DFT results

Formula & Symmetry & Functional & Remark & Highest phonon wavenumber at q = 0 (without LO–TO splitting) [cm-1] \\
\hline
Na$_2$Ti$_3$O$_7$ & No. 11 & r2SCAN+D3 & without LO-TO splitting & 920 \\